SiN(CH3)2 adsorbed at the Ru/Si-terminated (110) face of CsCl-type RuSi by optB88-vdW//rev-vdW-DF2 (remark: the same calculation in rev-vdW-DF2 missed its lab check) → formation energy ΔE_f with respect to gaseous CH4, NH3, SiH4 and H2 0.42 eV